Computed values

LiKO(100) surface in Cmce, #64
functional: band alignment in G0W0 (on r2SCAN's bands)
G₀W₀ ionization energy (IE) of the lowest-energy facet: 3.47 eV
electron affinity χ at the G_0W_0 level: -1.87 eV

cubic perovskite AlLaO3(110) surface
functional: band alignment in G0W0 (on r2SCAN's bands)
remark: about 1.5 eV less on a face of like energy; the crystal distorts in a learned potential
G₀W₀ ionization energy (IE) of the lowest-energy facet: 7.87 eV
depth of the G0W0 conduction band minimum below the vacuum level at the most stable surface: 2.52 eV

massicot (PbO), (100) facet
functional: band alignment in G0W0 (on r2SCAN's bands)
G₀W₀ ionization energy (IE) of the lowest-energy facet: 5.71 eV
electron affinity χ at the G_0W_0 level: 2.51 eV

LaYO2CN2(111) surface in P21/m, #11
functional: band alignment in G0W0 (on r2SCAN's bands)
G₀W₀ ionization energy (IE) of the lowest-energy facet: 6.75 eV
depth of the G0W0 conduction band minimum below the vacuum level at the most stable surface: 1.06 eV